DFT results

1. Na₃HF₂ (#12), -0.8% uniaxial strain along [100]: GGA-PBE maximum distance from F to its first-shell neighbors 2.372 Å, average transverse strain 0.171 %